Computed values

r2SCAN ΔSCF on r2SCAN+rVV10 geometries run on ZrO2(-111) (monoclinic, clean surface), F atom (bonded to Zr of the surface; one of 2 alike) of reacted NF3 (split into NO (with O from the slab, with no bond to the surface) and 3 × F (on Zr)), adsorbed at an areal density of 0.75/nm² (remark: its lab check passed, but had no case like this; other products may be lower) finished: F 1s core ionization energy (relative to the vacuum level of the surface with no adsorbate, calibrated using one experimental peak) = 689.33 eV
scalar-relativistic ωB97M-V run on Co–Co pair (neutral atoms, isolated), lowest-lying state found, central collision (b = 0), energy in the centre-of-mass frame (remark: not checked against measurements) finished: classical turning point at 1 eV = 1.776 Å, classical turning point at 3 eV = 1.599 Å, classical turning point at 10 eV = 1.370 Å, classical turning point at 30 eV = 1.150 Å, classical turning point at 100 eV = 0.918 Å, classical turning point at 300 eV = 0.713 Å
ωB97M-V/SMD//B3LYP-D4 run on the aqueous cleavage of the Ge-O bond of Ge(OH)3-OSiH3 (a cluster model of SiGe's oxide) by H2SO4, 3 further explicit waters, etchant at 1 mol/L, its parts already together, associative path (remark: this method missed its lab check) finished: Gibbs energy change ΔG for forming the prereaction complex from the separated reactants at 25 °C = 16.6 kJ/mol, ΔG‡(TS1) vs. separated reactants (Ge–O formation + H transfer, 25 °C) = 28.6 kJ/mol, ΔG for forming the first intermediate, an adduct, from the separate reactants at 25 °C = 23.2 kJ/mol, ΔG of TS2 vs. separated reactants (H transfer, 25 °C) = 35.5 kJ/mol, relative Gibbs energy of the adduct INT2 (25 °C, separated reactants as zero) = 35.3 kJ/mol, Gibbs free energy of TS3 (H transfer) relative to the separated reactants at 25 °C = 38.7 kJ/mol
HSE06-D3(BJ) on r2SCAN+rVV10 geometries run on α-In2Se3-structured bilayer In2S3 with cation coordination 4-6-6-4 and site sequence AbBcA BaCcB from bottom to top, stacking sequence read from the bottom up, capital letters denote anions (remark: not checked against measurements; a layer's own planes slip at some shifts, so it may keep its form only by symmetry) finished: electrostatic potential step Δφ across the slab (vacuum above minus below) = -9.7 mV
RPBE on r2SCAN+rVV10 geometries run on one Pd atom on free-standing graphene with a divacancy rebuilt as three pentagons and three heptagons (remark: not checked against measurements) finished: permeation barrier across the sheet, referenced to the landing site = 5.15 eV
RPBE run on cubic Ag in No. 225, tensile axis ∥ [110], all other σij = 0 finished: true stress in tension at 1% strain = 0.57 GPa, true stress in tension at 2.5% strain = 1.29 GPa, true stress in tension at 5% strain = 1.94 GPa, true stress in tension at 6.2% strain = 2.08 GPa, true stress in tension at 7.5% strain = 2.15 GPa, true stress in tension at 8.8% strain = 2.12 GPa
rev-vdW-DF2//r2SCAN+rVV10 run on Mo(110) + 0.5 ML O (2×1, 3-fold hollow) + 10.7 Cl(ads) per nm², removal of one surface atom as MoCl3(g), 1.12 nm² supercell (remark: not checked against measurements; a rebuilt layer, which a real surface needn't reach; an upper bound) finished: E_removal (easiest site found, any ligands from the surface) = 2.26 eV
ωB97X-D3(BJ) run on gaseous MoCl2(OH)⁻, quintet, anion of: dichloro(hydroxo)molybdenum finished: highest Hirshfeld atomic spin density on any Cl atom = 0.14, Hirshfeld ρs(OH ligand) = 0.14